## AuInNiSn (P3m1), +1.5% biaxial strain in the (11-20) plane, other dimensions held
DFT (r2SCAN) results
remark: doubtful
total energy per atom referenced to zero strain: 6.265 meV per atom

## AlPdTi (P63/mmc), +2% biaxial strain in the (0001) plane
EAM (force field) results
total energy per atom referenced to zero strain: 8.065 meV per atom
average in-plane stress (tensile positive): 3.758 GPa